compound & space group & functional & result \\
\hline
AuSn$_{5}$P$_{4}$ & I4/mmm, No. 139 & r²SCAN & intensity reflection coefficient at 450 nm 70 %; intensity reflection coefficient at 550 nm 68 %; intensity reflection coefficient at 633 nm 70 %; intensity reflection coefficient at 650 nm 70 % \\
Au$_{4}$In$_{2}$SnBi & Fmmm, No. 69 & r²SCAN & 5s-projected electron count per Sn site in the occupied bands 1.7; barycentre of the filled part of the Sn 5s band referenced to the Fermi energy -7.11 eV; 5p-projected electron count per Sn site in the occupied bands 2.5; barycentre of the filled part of the Sn 5p band referenced to the Fermi energy -3.46 eV; 6s-projected electron count per Bi site in the occupied bands 1.9; barycentre of the filled part of the Bi 6s band referenced to the Fermi energy -10.97 eV \\
AgGaTe3 & C2/c & r²SCAN+rVV10 & energy separation ΔE to the next valence band 0.42 eV \\
La$_{2}$Pd$_{6}$Si & Immm, No. 71 & r²SCAN & interband contribution to ε$_{2}$ at 0.5 eV 67; interband contribution to ε$_{2}$ at 0.75 eV 55; interband contribution to ε$_{2}$ at 1 eV 30; interband contribution to ε$_{2}$ at 1.25 eV 24; interband contribution to ε$_{2}$ at 1.5 eV 24; interband contribution to ε$_{2}$ at 2 eV 16 \\
C$_{4}$H$_{4}$FN$_{3}$O & P2$_{1}$/c, No. 14 & r²SCAN+rVV10 shifted to the HSE06 gap & E$_{onset}$ (direct absorption, α = 1/μm) 4.50 eV; theoretical onset energy in excess of the band gap E$_{g}$ 0.49 eV; E$_{onset}$ (direct absorption, α = 10/μm) 4.55 eV; 589 nm absorption coefficient due to k-conserving transitions 0.00 per μm; ideal solar cell efficiency η (thickness L = 0.5 μm, direct absorption) 0.0 % \\
Cu2Te2O5Cl2 & P-4 & r²SCAN+U & 3p-projected electron count per Cl site in the occupied bands 5.6; occupied Cl 3p band centre relative to the VBM -1.38 eV; 2p-projected electron count per O site in the occupied bands 5.0; occupied O 2p band centre relative to the VBM -3.27 eV \\
BaAu$_{2}$Si & Pm, No. 6 & r²SCAN & resistivity–mean free path product along the worst axis 188 ×10⁻¹⁶ Ω m² \\
FeNi$_{3}$Rh & P1, No. 1 & r²SCAN & ω$_{p}$ 4.55 eV; root mean square (RMS) electron velocity on the Fermi surface 3.36 ×10⁵ m/s; ρ$_{0}$ × λ 10.7 ×10⁻¹⁶ Ω m²; smallest intraband plasma frequency 4.14 eV; highest plasma frequency ω$_{p}$ in any direction 4.94 eV; product of resistivity and electron mean free path along the most favourable axis 8.95 ×10⁻¹⁶ Ω m² \\